First-principles data

| crystal | space group | system | functional | remark | result |
|---|---|---|---|---|---|
| monoclinic Li<sub>4</sub>NbSnF<sub>12</sub> | C2/m, monoclinic | - | PET-MAD-S 1.6 (machine-learned potential) | - | shear modulus (Hill average) 43.91 GPa; Young's modulus (Hill average) 107.0 GPa; highest zone-centre vibration of the computed cell 577.7 cm⁻¹; energy of mixing from Li2SnF6 and Li2NbF6 in the P-31m structure -9.110 meV/atom; Poisson's ratio (Hill average) 0.219; longitudinal speed of sound in a polycrystal 5.483 km/s |
| Cs2ThCl6 | Fm-3m | (111) surface, 18.5 Å film | hybrid DFT (HSE06) | - | ionization potential 8.03 eV |
| LiUN2 | I41/amd | - | hybrid DFT (HSE06) | doubtful | theoretical band gap 1.86 eV |
| TiNb2Mn3 | P4/mmm | - | DFT-PBEsol | - | net moment 0.04 μB per atom |
| orthorhombic V<sub>2</sub>ZrCrN<sub>4</sub> | Pmmm, orthorhombic | - | DFT (r2SCAN) | - | density of states within about 0.4 eV of the Fermi level 0.487 states/eV per atom; spin polarisation near the Fermi level 57.93 %; shear modulus (Hill average) 163.6 GPa; Young's modulus (Hill average) 397.3 GPa; largest spin moment on one atom 2.544 μB; Poisson's ratio (Hill average) 0.215 |
| trigonal PbAl<sub>2</sub>ZrO<sub>6</sub> | P-3m1, trigonal | (10-10)-oriented surface, 11.9 Å thick | r2SCAN+rVV10 | - | ionization potential 5.06 eV |
| hexagonal SrHgPb | P6<sub>3</sub>mc, hexagonal | (11-20)-oriented surface, 10.0 Å thick | hybrid DFT (HSE06) | - | ionization potential 3.40 eV |
| tetragonal Cu<sub>3</sub>BiS<sub>4</sub> | I-42m, tetragonal | - | SCAN+rVV10 | - | density of states within about 0.4 eV of the Fermi level 0.585 states/eV per atom |